Sn8SSe4Te3 (Pm), on the lattice of Ge8SSe4Te3 by rev-vdW-DF2 → calculated bandgap 0.00 eV
ordered InTe0.375Se0.375S0.25 (P3m1, trigonal), +4.5% shear strain between [1-100] and [0001] by HSE06 hybrid DFT → calculated bandgap 0.69 eV